Computed values

silicon (Fd-3m), ordered alloy with Sb on 1 of 16 Si sites, neutral Si<sub>15</sub>Sb supercell, space group F-43m, (111)[11-2] shear, all other stress components relaxed by r²SCAN (remark: on a k-mesh that may miss the band edges) → calculated HOMO–LUMO gap under 38.5% shear strain (zero if the impurity introduces free carriers) 0.00 eV, calculated HOMO–LUMO gap under 42% shear strain (zero if the impurity introduces free carriers) 0.00 eV, calculated HOMO–LUMO gap under 44.2% shear strain (zero if the impurity introduces free carriers) 0.00 eV, calculated HOMO–LUMO gap under 45.5% shear strain (zero if the impurity introduces free carriers) 0.00 eV, calculated HOMO–LUMO gap under 47.2% shear strain (zero if the impurity introduces free carriers) 0.00 eV, calculated HOMO–LUMO gap under 49% shear strain (zero if the impurity introduces free carriers) 0.00 eV